Computed values

formula; symmetry; system; method; remark; result; measured
rock-salt zirconium monosulfide; -; -; r²SCAN; -; "ρ_calc 5.742 g/cc; mean nearest-neighbour (NN) spacing 2.612 Å; unit-cell parameter a 5.224 Å; mean distance d_avg of the 6 nearest atoms from the S site 2.612 Å"; a = 5.25 Å (cF8)
MgHgTeSe; Cm; -; HSE; -; "ρ_calc 5.793 g/cc; mean nearest-neighbour (NN) spacing 2.668 Å; unit-cell parameter a 14.74 Å; b-axis length 4.470 Å; c-axis lattice parameter 7.640 Å; conventional-cell β 100.6 deg"; -
Mo4S3SeTe4; P3m1; -; rVV10; -; "ρ_calc 6.598 g/cc; mean nearest-neighbour (NN) spacing 2.584 Å; unit-cell parameter a 3.399 Å; c-axis lattice parameter 26.89 Å; mean distance d_avg of the 6 nearest atoms from the Mo site 2.640 Å"; -
La2RhTe; R-3m; -; GGA-PBEsol; -; "ρ_calc 7.280 g/cc; mean nearest-neighbour (NN) spacing 2.997 Å; unit-cell parameter a 4.221 Å; c-axis lattice parameter 22.54 Å; mean distance d_avg of the 6 nearest atoms from the Rh site 2.907 Å"; -
Pb2Fe2OS2F2; I4/mmm; -; r²SCAN; -; "ρ_calc 7.213 g/cc; mean nearest-neighbour (NN) spacing 2.365 Å; unit-cell parameter a 3.993 Å; c-axis lattice parameter 18.60 Å; mean distance d_avg of the 4 nearest atoms from the Pb site 2.518 Å"; -
MoCuZn; P4mm; -; r²SCAN; -; "ρ_calc 9.175 g/cc; mean nearest-neighbour (NN) spacing 2.601 Å; unit-cell parameter a 2.613 Å; c-axis lattice parameter 11.93 Å; mean distance d_avg of the 12 nearest atoms from the Cu site 2.666 Å"; -
Y4ZnAl3; P4/mmm; -; r²SCAN; -; "ρ_calc 4.487 g/cc; mean nearest-neighbour (NN) spacing 3.106 Å; unit-cell parameter a 5.081 Å; c-axis lattice parameter 7.197 Å; mean distance d_avg of the 8 nearest atoms from the Al site 3.118 Å"; -
Tl2SrSnTe4; I-42m; -; HSE; -; "ρ_calc 6.574 g/cc; mean nearest-neighbour (NN) spacing 3.013 Å; unit-cell parameter a 8.388 Å; c-axis lattice parameter 8.080 Å; mean distance d_avg of the 14 nearest atoms from the Tl site 3.875 Å"; -
Na2TaNbO6; Imm2; -; r²SCAN; -; "ρ_calc 5.584 g/cc; mean nearest-neighbour (NN) spacing 2.029 Å; unit-cell parameter a 5.590 Å; b-axis length 7.852 Å; c-axis lattice parameter 5.635 Å; mean distance d_avg of the 12 nearest atoms from the Na site 2.806 Å"; -
Ba2SnS4; Ama2; -; r²SCAN; -; "ρ_calc 4.028 g/cc; mean nearest-neighbour (NN) spacing 2.587 Å; unit-cell parameter a 10.41 Å; b-axis length 10.85 Å; c-axis lattice parameter 7.620 Å; mean distance d_avg of the 4 nearest atoms from the Sn site 2.410 Å"; Ba2SnS4 (α, monoclinic, P21/c): density = 4.24 g/cm³ (calculated from lattice parameters, X-ray)
rock-salt gallium monotelluride; Fm-3m; +0.75% isotropic strain within the (001) plane; GGA-PBEsol; -; "ρ_calc 6.675 g/cc; mean nearest-neighbour (NN) spacing 2.881 Å; shortest Ga nearest-neighbour distance 2.881 Å; maximum first-shell bond length around gallium 2.919 Å; ε_⊥ (normal to the (001) plane) -0.540 %"; unstrained GaTe (monoclinic, C2/m): density = 5.44 g/cm³
PdMn7; Fm-3m; -2% isotropic strain within the (001) plane; GGA-PBEsol; doubtful; "ρ_calc 9.318 g/cc; mean nearest-neighbour (NN) spacing 2.445 Å; shortest Pd nearest-neighbour distance 2.445 Å; maximum first-shell bond length around palladium 2.517 Å; ε_⊥ (normal to the (001) plane) 3.686 %"; -
LuTi2Al4; I4/mmm; -; r²SCAN; -; "ρ_calc 5.032 g/cc; mean nearest-neighbour (NN) spacing 2.714 Å; unit-cell parameter a 6.799 Å; c-axis lattice parameter 5.406 Å; mean Al–neighbor distance (9 nearest neighbors) 2.808 Å"; -
Nb8Hf; I4/mmm; -; r²SCAN; -; "ρ_calc 9.211 g/cc; mean nearest-neighbour (NN) spacing 2.810 Å; unit-cell parameter a 9.998 Å; c-axis lattice parameter 3.325 Å; mean distance d_avg of the 8 nearest atoms from the Hf site 2.964 Å"; -
kesterite Ag2ZnSiS4; -; -; r²SCAN; -; "ρ_calc 4.371 g/cc; mean nearest-neighbour (NN) spacing 2.268 Å; unit-cell parameter a 5.706 Å; c-axis lattice parameter 10.21 Å; mean distance d_avg of the 4 nearest atoms from the Ag site 2.562 Å"; Ag2ZnSiS4 (monoclinic, Pc): density = 4.366 g/cm³ (calculated from X-ray cell)
In2Sc3N5; C2/m; -; HSE; -; "ρ_calc 6.122 g/cc; mean nearest-neighbour (NN) spacing 2.243 Å; unit-cell parameter a 10.67 Å; b-axis length 3.223 Å; c-axis lattice parameter 7.847 Å; conventional-cell β 119.1 deg"; -
PbSiS4; I-4; -; r²SCAN; -; "ρ_calc 3.795 g/cc; mean nearest-neighbour (NN) spacing 2.190 Å; unit-cell parameter a 5.813 Å; c-axis lattice parameter 9.414 Å; mean distance d_avg of the 4 nearest atoms from the Pb site 2.538 Å"; -
Sc2Cl2I3Br; P1; -; HSE06+D3; -; "ρ_calc 3.599 g/cc; mean nearest-neighbour (NN) spacing 2.659 Å; unit-cell parameter a 6.747 Å; b-axis length 6.887 Å; c-axis lattice parameter 7.276 Å; mean I–neighbor distance (2 nearest neighbors) 2.876 Å"; -
VSn2S3Se3; R3; -; r2SCAN+D3(BJ); -; "ρ_calc 4.971 g/cc; mean nearest-neighbour (NN) spacing 2.473 Å; unit-cell parameter a 6.408 Å; c-axis lattice parameter 17.51 Å; mean distance d_avg of the 3 nearest atoms from the V site 2.263 Å"; -
HfNiCuIn; F-43m; -; r²SCAN; -; "ρ_calc 11.12 g/cc; mean nearest-neighbour (NN) spacing 2.721 Å; unit-cell parameter a 6.284 Å; mean distance d_avg of the 8 nearest atoms from the Ni site 2.721 Å"; -
SrPtP; P-6m2; -; r²SCAN; -; "ρ_calc 7.888 g/cc; mean nearest-neighbour (NN) spacing 2.670 Å; unit-cell parameter a 4.097 Å; c-axis lattice parameter 4.543 Å; mean distance d_avg of the 12 nearest atoms from the Sr site 3.279 Å"; -
Fr2Rb6TeSe3; Fmm2; -; r²SCAN; -; "ρ_calc 3.798 g/cc; mean nearest-neighbour (NN) spacing 3.563 Å; unit-cell parameter a 11.78 Å; b-axis length 11.80 Å; c-axis lattice parameter 16.65 Å; mean Te–neighbor distance (8 nearest neighbors) 3.706 Å"; -
Nb2NiAl3; R-3m; -; r²SCAN; -; "ρ_calc 6.079 g/cc; mean nearest-neighbour (NN) spacing 2.592 Å; unit-cell parameter a 5.113 Å; c-axis lattice parameter 11.78 Å; mean distance d_avg of the 16 nearest atoms from the Nb site 2.972 Å"; -
Mo2Si3C5; R3m; -; r²SCAN; -; "ρ_calc 4.950 g/cc; mean nearest-neighbour (NN) spacing 1.924 Å; unit-cell parameter a 3.108 Å; c-axis lattice parameter 40.44 Å; mean distance d_avg of the 4 nearest atoms from the Mo site 2.029 Å"; -